Calculated properties

## otherwise clean Ge(001)-2×1, strained by −1.5% in its plane, reaction PH2* → PH* + H* (decomposition of an adsorbed fragment; the group's H moves to a surface Ge atom that is two bonds from its site, and its P atom bonds to a surface Ge atom that is two bonds from its site) at the two atoms of one dimer (Ge-PH2 and Ge-H), 2.48 nm² cell
r²SCAN+rVV10 results
remark: its electronic state is in doubt
transition-state interatomic distance of the H–Ge bond made in the reaction: 1.63 angstrom
transition-state interatomic distance of the P–Ge bond made in the reaction: 5.14 angstrom
d(P–H) at the TS (bond cleaved): 2.22 angstrom
lower bound on the magnitude of the imaginary frequency at the transition state: 573 1/cm